platinum [Fm-3m, cubic], [011]-oriented step edge on the (100) face, non-reconstructed (7 -1 1) vicinal slab, 1 ML step height, 9.7 Å terrace width
functional: LDA on rescaled PBEsol geometries
remark: the same calculation in r2SCAN+rVV10 missed its lab check; not converged with the slab's thickness or the k-mesh
step formation energy E_step per unit cell along the step: 48 meV
formation energy per unit length of step edge: 17.5 meV/Å